Computed values

PET-MAD-S 1.6+D3(BJ) (machine-learned potential) predicts that LiScF4 [R-3m] has an elastic constant C44 of 43.20 GPa, a Poisson's ratio (Voigt–Reuss–Hill average) of 0.295, a speed of sound (longitudinal, polycrystalline) of 5.973 km/s, a vt (polycrystal) of 3.219 km/s and a Debye characteristic temperature from elastic data of 483.6 K. SevenNet-0 (machine-learned potential) predicts that Ir3TiO8 [P2/m] has a ΔEf of -1.33 eV/atom.